Simulation summary

r²SCAN+rVV10 gives the reaction O-H* + Ru(chd)(CO)3 → O-Ru(CO)3(chd·H)* (Ru(chd)(CO)3 = tricarbonyl(1,3-cyclohexadiene)ruthenium) at a full inhibitor layer of acetic acid (bound by AcOH + OH* → C2H3O2* + H2O; 3.4 per nm²), less one molecule per cell, on amorphous SiO<sub>2</sub> surface bearing 4.1 OH groups per nm² (1.45 nm² cell) (remark: an unconfirmed saddle; one patch of a glass that a learned potential made; the slab has a lower form) a d<sub>TS</sub>(H–C), reacting atoms of 1.12 angstrom, a d<sub>TS</sub>(Ru–O), reacting atoms of 2.65 angstrom, a d<sub>TS</sub>(O–H), reacting atoms of 1.85 angstrom and a d<sub>TS</sub>(Ru–C), reacting atoms of 2.61 angstrom.